HfTe<sub>3</sub> (P2<sub>1</sub>/m), scheme: MBD-FI, parts: layers
functional: HSE06 without dispersion (on r2SCAN+D4's structures)
exfoliation energy (HSE06, no vdW correction): 3.0 meV/Å²

Sn<sub>3</sub>S<sub>4</sub> (C2/m), scheme: MBD-FI, parts: layers
functional: HSE06 without dispersion (on r2SCAN+rVV10's structures)
exfoliation energy (HSE06, no vdW correction): 6.3 meV/Å²